DFT results

At the DFT-LDA level, tetragonal N5Ti8 (P-4m2) (+1.5% (100) biaxial strain) shows a theoretical band gap of 0.00 eV. According to SevenNet-l3i5 (machine-learned potential), monoclinic BrClO6Rb2 (Cm) has a bulk modulus of 15 GPa. According to DFT-LDA, rhombohedral AlFe2Mn (R-3m) (-1% (11-20) biaxial strain) has a strain normal to the (11-20) plane of 0.607 %. At the optB88-vdW level, tetragonal NiSe (P4/nmm) (remark: doubtful: it includes the strain energy of another functional's geometry) shows an energy of formation of -0.08 eV per atom. Experimentally, NiSe (phase not stated) has a formation enthalpy of -14.7 kcal/mol (precipitated). At the LAK level, rutile (O2Ti) shows a theoretical band gap of 2.34 eV. Experimentally, it has a band gap of 3.0 eV (rutile, direct). At the PBE+D3(BJ) level, hexagonal SbSe4V (P-6m2) (FM spin arrangement) shows a net moment of 0.15 μB per atom. At the PBE+SOC level, L12 NbZn3 (Pm-3m) shows a theoretical band gap of 0.00 eV. According to HSE06@PBE, Sn3PtS7Se (R3m) (-0.5% uniaxial strain along [0001]) has a theoretical smallest direct gap of 1.436 eV.